Computed values

With r2SCAN disordered spins, we obtain for cubic Co3Ge (Fm-3m) (transition: Curie) a mean-field TC from the disordered local moment (DLM) state of 1246 K.